With DFT-PBEsol, we obtain for BaPd$_{2}$Ge$_{2}$ [I4/mmm] a bulk modulus of 58 GPa. With DFT-r2SCAN, we obtain for YCuSi [P6$_{3}$/mmc] a bulk modulus of 101 GPa. With DFT-PBEsol, we obtain for Cu2GeO3 [Cmc21] a bulk modulus of 53 GPa. Calculations on Si13As9 [P2/m] with DFT-r2SCAN yield a bulk modulus of 22 GPa. Calculations on Ge3SiO8 [P3221] with DFT-r2SCAN yield a bulk modulus of 43 GPa. Calculations on CN2Ta2W [P3m1, trigonal] with DFT-r2SCAN yield a bulk modulus of 369 GPa. Calculations on Na3Li3BeO4 [P63mc] with DFT-r2SCAN yield a bulk modulus of 78 GPa. With DFT-r2SCAN, we obtain for YOsBeB [Pna2$_{1}$] a bulk modulus of 173 GPa.